Calculated properties

amorphous SiO$_2$ slab bearing 4.1 OH per square nanometer of surface, band of the bend of OH bonded to Si (mixed with the Si-O stretch of OH bonded to Si; the lower in wavenumber of 2 such; one mode per cell) at the reacting site before the step O-H* + O-Hf(C5H5)(NMe2)2* → (O)2Hf(C5H5)(NMe2)* + HNMe2 (earlier: HfCp(NMe2)3 binds at O-H and loses NMe2 as HNMe2), cell area 1.5 nm² / r2SCAN+rVV10 (remark: such values missed their lab check in r2SCAN+rVV10; one small patch, and a learned potential made the glass) / harmonic frequency ω 1059 cm^-1 / harmonic wavenumber ν̃ of the deuterated analogue (D instead of H) 792 cm^-1